Computed values

| compound | method | remark | result |
|---|---|---|---|
| Fm-3m RbCl(110) on Ia-3 La2O3(110) | r2SCAN+rVV10 with HSE06 band edges | - | valence band lineup (RbCl measured from La$_{2}$O$_{3}$) -1.57 eV; conduction band lineup (RbCl measured from La$_{2}$O$_{3}$) -0.19 eV |
| ScAs(100) deposited on TiS$_{3}$(001) | r2SCAN+rVV10 with HSE06 band edges | this method failed a lab check: a barrier's change between two metals on one substrate | n-SBH 0.20 eV; p-SBH 0.88 eV |
| CdSnP$_{2}$(101)/CdGeAs$_{2}$(101) junction, lattice match 2 | r2SCAN+rVV10 | - | work of separation W$_{sep}$ 1.55 J m-2; shortest cross-interface distance d$_{min}$ 2.33 Å; potential energy step across the interfacial dipole layer 0.02 eV |
| Cu$_{2}$WS$_{4}$(001)/LaN(100) junction | r2SCAN+rVV10 | - | ideal work of separation 0.63 J m-2; shortest film–substrate distance 3.25 Å; dipole potential step across the interface 1.24 eV |